According to PBEsol, the (100) facet of Ir₂LaGeSi (space group I4mm) (12.4 Å thick film) has a calculated energy gap of 0.00 eV.
At the PET-OMat-S (machine-learned potential) level, In₈Au₃Ag (space group P422) shows a bulk modulus of 56 GPa.
At the r2SCAN level, Ga₂CuIr₂MnTi₂ (space group P4̄m2) shows an a of 4.230 Å and a lattice constant c of 6.089 Å.
At the LDA level, Si on the As site (Si_{As}) (site 1 of 4) in ordered Ga₀.₇₅Al₀.₂₅As (space group P3m1) (site fraction 1/16) (remark: doubtful: it includes the strain energy of another functional's geometry) shows a substitutional energy of 1.22 eV.
At the PBEsol level, the (100) facet of Zr₂N₂O (space group C2/m) (9.5 Å thick film) shows an ionization potential (IP) of 4.23 eV.
According to HSE06, the (110) surface of RuRh4Al5 (space group P4/mmm) (4.2 Å film) has a calculated energy gap of 0.00 eV.
At the PBEsol level, a (100)-cut slab of IrFe₃ (~8 Å thick ({0001} of the parent hexagonal lattice)) (remark: doubtful) shows a DOS near EF (about ±0.2 eV) of 1.141 states/eV per atom, a spin polarization P close to the Fermi level of -19.19 % and a highest spin magnetic moment among all atomic sites of 2.280 μB.
At the OFR2 level, a substitutional Nb atom (Nb_{Ag}) in hcp metallic silver (space group P6₃/mmc) (doped with 2.78% niobium) shows a DOS near EF (about ±0.4 eV) of 0.386 states/eV per atom.
At the r2SCAN level, a neutral Cu interstitial (Cuᵢ) in Al₂Ga₆N₅P₃ (space group Cm) (32-atom supercell) shows a DOS near EF (about ±0.4 eV) of 0.081 states/eV per atom.
According to HISS, CuSr₂ (space group Pnma) has a DOS near EF (about ±0.4 eV) of 0.685 states/eV per atom.
According to HISS, a neutral Al vacancy (V_{Al}) (10-fold site) in Al₆CoGe₂ (space group P31m) (27-atom supercell) has a DOS near EF (about ±0.4 eV) of 0.234 states/eV per atom.
According to HSE06, a neutral In vacancy (V_{In}) (site 5 of 6) in In₃NPSb (space group Cm) (36-atom supercell) has a DOS near EF (about ±0.4 eV) of 0.073 states/eV per atom.